Simulation summary

At the r2SCAN+rVV10 level, the SrZn2As2(10-11) surface in P-3m1, trigonal shows an electron affinity (semilocal DFT) of 3.02 eV and an ionization potential (semilocal DFT) of 3.76 eV.
According to r2SCAN+rVV10, the 2H-molybdenum diselenide(0001) surface has an electron affinity (semilocal DFT) of 4.19 eV and an ionization potential (semilocal DFT) of 5.18 eV.